Computed values

PBEsol on HSE06 geometries gives the (Ti_Hf–La_Hf) defect complex in HZO (HfZrO4) (space group #7) (polar orthorhombic phase, Hf and Zr in alternate (001) planes, charge 0, spin 1/2, about C1 symmetry, nucleus: O with 1 Ti at 1.86 Å, 1 Zr at 2.24 Å and 1 La at 2.60 Å, 2.23 Å from the atom with the most spin) (remark: a lower, rearranged state exists) an isotropic hyperfine interaction with the oxygen-17 nucleus of -30.2 MHz, an anisotropic part b of the ¹⁷O hyperfine interaction (A∥ = a_iso + 2b) of -51.4 MHz, an e²qQ/h for ¹⁷O of -4.76 MHz and a ∫(ρ↑ − ρ↓) dV over the atom's Voronoi cell of 0.340 electrons.

DD-PBE0 on HSE06 geometries gives the (Hf_Al–Ga_Al) defect complex in sapphire (alumina) (charge 0, spin 1/2, about C3 symmetry, nucleus: O with 3 Al at 1.85 to 2.00 Å and 1 Ga at 1.87 Å, 1.87 Å from the atom with the most spin, mean of 3 alike) (remark: this charge is never the stable one) an isotropic hyperfine interaction with the oxygen-17 nucleus of -34.0 MHz, an anisotropic part b of the ¹⁷O hyperfine interaction (A∥ = a_iso + 2b) of -4.50 MHz, an e²qQ/h for ¹⁷O of 2.64 MHz and a ∫(ρ↑ − ρ↓) dV over the atom's Voronoi cell of 0.027 electrons.

r2SCAN on HSE06 geometries gives Sc on Hf's site next to a vacancy of O in monoclinic HfO2 (space group P21/c) (charge +2, spin 1/2, on the O site with 3 Hf at a mean 2.08 Å, about C1 symmetry, nucleus: O with 3 Hf at 2.04 to 2.19 Å, 2.56 Å from the atom with the most spin) (remark: in a test radical the isotropic part was over 25% off the all-electron value) an isotropic hyperfine interaction with the oxygen-17 nucleus of -24.1 MHz and an anisotropic part b of the ¹⁷O hyperfine interaction (A∥ = a_iso + 2b) of -19.7 MHz.

HSE06 predicts that the Ga_Zr defect in monoclinic zirconia (space group #14) (charge 0, spin 1/2, about C1 symmetry, nucleus: O with 3 Zr at 2.03 to 2.18 Å, 2.93 Å from the atom with the most spin) (remark: a lower, rearranged state exists) has an isotropic hyperfine interaction with the oxygen-17 nucleus of -4.07 MHz, an anisotropic part b of the ¹⁷O hyperfine interaction (A∥ = a_iso + 2b) of -4.39 MHz, an e²qQ/h for ¹⁷O of -0.96 MHz, an EFG asymmetry parameter η of 0.57, a ∫(ρ↑ − ρ↓) dV over the atom's Voronoi cell of 0.024 electrons and a PAW-sphere s spin population of the atom of 0.001 electrons.